DFT results

* wurtzite ZnO (space group P63mc), K on Zn's site, charge 0, spin 1/2, about Cs symmetry, nucleus: Zn with 4 O at 1.94 to 2.07 Å, 2.07 Å from the atom with the most spin: HSE (remark: the isotropic part lacks core polarization) principal ⁶⁷Zn hyperfine value (smallest in size) -8.90 MHz, principal ⁶⁷Zn hyperfine value (middle in size) -13.3 MHz, principal ⁶⁷Zn hyperfine value (largest in size) -14.0 MHz